At the HSE06 level, the In_Zr defect in m-zirconia (in the q = -1 charge state) shows an In–O stretching force constant for the 7th nearest O atom of -0.5 eV/Å².